At the HSE level, Al-site Zn paired with Al-site Zn in 2H-AlN (charge -1, spin 1/2, about Cs symmetry, nucleus: Al with 4 N at 1.87 to 1.91 Å, 4.36 Å from the atom with the most spin, mean of 2 alike) shows an aluminum-27 nuclear quadrupole coupling eQV_zz/h of 3.20 MHz, a η of 0.83, a spin-up minus spin-down electron count in the atom's Voronoi cell of 0.001 electrons and a d contribution to the site's PAW-sphere spin magnetisation of 0.001 electrons. According to r2SCAN on HSE06 geometries, an O self-interstitial paired with Al-site La in α-Al2O3 (space group R-3c, #167) (charge +1, spin 1/2, about C1 symmetry, nucleus: Al with 6 O at 1.77 to 1.96 Å, 1.78 Å from the atom with the most spin) has an aluminum-27 nuclear quadrupole coupling eQV_zz/h of -9.82 MHz and a spin-up minus spin-down electron count in the atom's Voronoi cell of -0.003 electrons.